crystal & space group & case & measured & functional & remark & result \\
\hline
BeTe2Zn & Cm, no. 8 & - & - & HSE06 & - & formation energy -0.54 eV/atom \\
Fe2Pt3V & P4/mmm, no. 123 & - & - & r2SCAN & - & volume 13.9 Å³/atom \\
BaSr3Ta4Ir4 & I4mm & - & - & r2SCAN-L & doubtful: it includes the strain energy of another functional's geometry & formation energy -0.40 eV/atom \\
Cu3Hf & Pmmn, no. 59 & - & - & r2SCAN & - & volume 13.9 Å³/atom \\
scandium oxide chloride & Pmmn, no. 59 & 2D form, 3 layers & - & r2SCAN+rVV10 & - & cleavage energy 0.21 J/m2 \\
AlMn4W & F-43m, no. 216 & Mo_Mn, 1 in 16 & - & r2SCAN & - & density of states within about 0.4 eV of the Fermi level 0.713 states/eV per atom; spin polarisation near the Fermi level 41.23 %; largest spin moment on one atom 1.743 μB \\
Al4ScY3 & P4/mmm, no. 123 & - & - & PET-OMat-S (machine-learned potential) & without LO-TO splitting & highest zone-center phonon frequency 261 cm-1 \\
Ga2PdSrZn & I-4m2, no. 119 & - & - & HSE06 & - & density of states within about 0.4 eV of the Fermi level 0.406 states/eV per atom \\
KGeO6I & P312 & (11-20) surface, 5.0 Å film & - & LDA & doubtful: it includes the strain energy of another functional's geometry & surface energy 0.97 J/m2 \\
Pt5Si2Y2 & P4/mmm, no. 123 & Ti_Y (12-fold site), 1 in 8 & - & HSEsol & - & density of states within about 0.4 eV of the Fermi level 0.324 states/eV per atom \\
TaAu5 & P-62m & (10-10) surface, 4.3 Å film & - & optB88-vdW & - & work function 5.25 eV \\
Ag2Cr2MnS6 & C2/m, no. 12 & - & - & r2SCAN & - & net magnetic moment 0.82 μB/atom \\
Co3FeSc2 & P6_3/mmc, no. 194 & (10-10) slab, 8.4 Å film & - & r2SCAN & - & net magnetic moment 1.03 μB/atom \\
In2W3O12 & Pbcn & (100) surface, 13.5 Å film & - & HSE06 & - & mean distance to the nearest neighbour 1.799 Å; distance between the film's outermost nuclei 13.31 Å; shortest distance between two atoms 1.700 Å \\
strontium hafnium oxide & Cmcm, no. 63 & In_Sr (4-fold site), 1 in 8 & - & r2SCAN & - & lattice constant a 8.125 Å; lattice constant b 8.193 Å; lattice constant c 8.179 Å; mean distance from the doped site to its 4 nearest neighbours 2.435 Å; change in volume per atom -0.507 % \\
AlCu & P21/m & - & AlCu (η2, C2/m): formation enthalpy -39.9 kJ/mol & PBEsol & - & formation energy -0.19 eV/atom \\
BaBr2H4O2 & C2/c, no. 15 & (001) slab, 15.2 Å film & - & r2SCAN-L & - & electron affinity 1.67 eV \\
Pd3Ni3Ag2Sn4 & P2/m & neutral Ag vacancy (site 2 of 2), 24-atom cell & - & PBEsol & - & density of states within about 0.4 eV of the Fermi level 0.421 states/eV per atom \\
Mo5Ir4Ni & P4/mmm & (110) surface, 7.7 Å film & - & r2SCAN & - & work function 4.64 eV \\
Al3GaN3Sb & P3m1, no. 156 & - & - & rVV10 & - & lowest optical phonon at the zone centre (negative if imaginary) 39.58 cm⁻¹ \\
As4Co3La2Rh & C222, no. 21 & Bi_As (site 1 of 3), 1 in 12 & - & PBEsol & - & substitution energy 2.16 eV \\
Cd2Zn3S5 & C2 & (100) surface, 13.2 Å film & - & HISS & - & electron affinity 4.03 eV \\
C3MoNTi3 & R3m, no. 160 & (11-20) slab, 7.6 Å film & - & r2SCAN+SOC & - & work function 3.73 eV \\
Cd2Zn2Hg2S5Te & P1 & - & - & LDA & doubtful: it includes the strain energy of another functional's geometry & energy of mixing from Cd2Zn4S5Te and Cd2Hg4S5Te in the P3 structure 3.525 meV/atom \\